First-principles data

According to r²SCAN+rVV10, a single Cu adatom on Ta(110) with Zn in a quarter of its top layer (remark: the added element's arrangement is assumed) has a shortest distance to an Zn atom at the most stable adsorption site of 2.40 angstrom, a zad − z_top(clean) at the lowest-energy site of 1.58 angstrom, an atoms-in-molecules (AIM) charge at the lowest-energy site of -0.44 e and an adatom spin moment magnitude (Hirshfeld) at the preferred adsorption site of 0.00 μ_B.